Calculations on CuCdF4 in I4/mcm with HSE06 hybrid DFT yield a theoretical minimum vertical gap between the valence and conduction bands of 5.49 eV.
Calculations on the (111̄) surface of Cu₂Ga₂Te₃S in C2, monoclinic with r2SCAN+rVV10 yield a γ_surf of 0.50 J m⁻².
Calculations on MgCd3Te4 in P-43m with r2SCAN+rVV10 yield a net magnetization of 0.00 μB/atom.
Calculations on monazite-type BiPO₄ in P2₁/c, monoclinic with r2SCAN+rVV10 yield a ρ of 6.89 g/cc, a decomposition energy (negative if stable) of -105 meV atom⁻¹ and a cohesive energy of 5.04 eV per atom. Experiment gives BiPO4 (P21/m) a density of 6.323 g/cm³.
With r2SCAN meta-GGA, we obtain for the (100) surface of Ba3CaO4 in Amm2 a γ_surf of 0.38 J m⁻².
Calculations on ZnIn2Te4 in I-4 with r2SCAN+rVV10 yield a volume of 33.4 A^3/atom.
With HSE06 hybrid DFT, we obtain for SrLaGaO₄ in P2₁2₁2₁, orthorhombic an E_f of -2.82 eV per atom.
With r2SCAN+rVV10, we obtain for Nb₂PtTe₆ in C2/m, monoclinic an E_f of -0.47 eV per atom.
With r2SCAN+rVV10, we obtain for HgBiAs in Pmn2₁, orthorhombic an E_f of -0.01 eV per atom.
With DFT (PBEsol), we obtain for the (112̄) surface of Ta₁₁RuSi₂₄ in C2, monoclinic a γ_surf of 2.18 J m⁻².
With r2SCAN+rVV10, we obtain for InSiSe3 in P-31m a volume of 25.0 A^3/atom.
With derived from HSE06, and from the study of a defect (r2SCAN, against HSE06's band edges, with one trapped carrier's self-interaction removed), we obtain for a substitutional K impurity at the Ca site in CaO₃ in Aea2, orthorhombic a ΔE between dopant acceptor level EA and nearest band edge of 1.36 eV.
With the study of a defect (r2SCAN, against HSE06's band edges), we obtain for interstitial Zn in SrNb₈O₁₄ in Pbam, orthorhombic a defect formation energy (DFE) with EF at the center of the band gap, under defect-favoring growth conditions of 1.24 eV and a ΔEf of the interstitial (EF at mid-gap, μ of the pure element) of 1.24 eV.
Calculations on Y₁₁Al₂₀CrO₄₈ in F222, orthorhombic with r2SCAN meta-GGA yield a ρ of 4.52 g/cc.
With r2SCAN meta-GGA, we obtain for Ni₂₀Ga₃B₆ in Fm3̄m, cubic (remark: on (111)) a r2SCAN-calculated potential of zero charge (PZC) of 0.23 V and a double-layer capacitance (r2SCAN) of 17.1 μF/cm².
With r2SCAN meta-GGA, we obtain for sulvanite Cu₃VS₄ in P4̄3m, cubic a ρ of 3.95 g/cc, a decomposition energy (negative if stable) of -122 meV atom⁻¹ and a cohesive energy of 4.24 eV per atom. Experiment gives it a density of 3.94 g/cm³ (sulvanite, calculated from cell, X-ray).